hexagonal GaN, Ca$_\text{Ga}$-Sn$_\text{Ga}$ complex, charge +1, spin 1/2, about C1 symmetry, nucleus: Ga with 4 N at 1.92 to 1.96 Å, 1.96 Å from the atom with the most spin
functional: DD-PBE0 on HSE06 geometries
remark: the isotropic part lacks core polarization
isotropic hyperfine parameter a(⁶⁹Ga): -91.5 MHz
⁶⁹Ga anisotropic hyperfine parameter b (A∥ = a + 2b): 1.75 MHz

β-Ga2O3 (space group C2/m), Sn on Ga's site next to a vacancy of Ga, charge -1, spin 1/2, on the Ga site with 4 O at a mean 1.84 Å and the Ga site with 4 O at a mean 1.84 Å, about Cs symmetry, nucleus: Ga with 6 O at 1.93 to 2.11 Å, 1.99 Å from the atom with the most spin, mean of 2 alike
functional: r2SCAN on HSE06 geometries
remark: this charge is never the stable one; the isotropic part lacks core polarization; in a test radical the isotropic part was over 25% off the all-electron value
isotropic hyperfine parameter a(⁶⁹Ga): -88.4 MHz
⁶⁹Ga anisotropic hyperfine parameter b (A∥ = a + 2b): -0.93 MHz